Calculated properties

Hf2PbC MAX phase (single-crystalline, (0001) top surface, I ∥ [11-20], specularity parameter p = 0 at all surfaces) was studied in r²SCAN + a Boltzmann size-effect model (remark: not checked against measurements; its bulk resistivity comes from a calculation that missed its lab check), where its thin-film resistivity at 295 K (5 nm thick) equals 16.1 μΩ cm, its thin-film resistivity at 295 K (10 nm thick) equals 14.3 μΩ cm and its thin-film resistivity at 295 K (20 nm thick) equals 13.3 μΩ cm.
Within PBEsol + a Boltzmann size-effect model, h-HfRuP (single-crystalline, (11-20) top surface, I ∥ [0001], specularity parameter p = 0 at all surfaces) (remark: not checked against measurements; its bulk resistivity comes from a calculation that missed its lab check; the lattice has imaginary phonons at 295 K in one or more functionals; the mean free path is too short for Boltzmann transport to be reliable) is found to have a thin-film resistivity at 295 K (5 nm thick) of 80.8 μΩ cm, a thin-film resistivity at 295 K (10 nm thick) of 79.2 μΩ cm and a thin-film resistivity at 295 K (20 nm thick) of 78.4 μΩ cm.
Within r²SCAN + a Boltzmann size-effect model, cubic Laves phase Al2La (Fd-3m, #227) (single-crystalline, (110) top surface, in-plane current with I ⟂ [1-10], specularity parameter p = 0 at all surfaces) (remark: not checked against measurements; its bulk resistivity comes from a calculation that missed its lab check) is found to have a thin-film resistivity at 295 K (5 nm thick) of 69.1 μΩ cm, a thin-film resistivity at 295 K (10 nm thick) of 60.2 μΩ cm and a thin-film resistivity at 295 K (20 nm thick) of 55.6 μΩ cm.
LiPd2Sn (Fm-3m, #225) (single-crystalline, (110) top surface, I ∥ [1-10], specularity parameter p = 0 at all surfaces) was studied in r²SCAN + a Boltzmann size-effect model (remark: not checked against measurements; its bulk resistivity comes from a calculation that missed its lab check; the phonons aren't converged; the lattice has imaginary phonons at 295 K in one or more functionals), where its thin-film resistivity at 295 K (5 nm thick) equals 15.2 μΩ cm, its thin-film resistivity at 295 K (10 nm thick) equals 12.1 μΩ cm and its thin-film resistivity at 295 K (20 nm thick) equals 10.5 μΩ cm.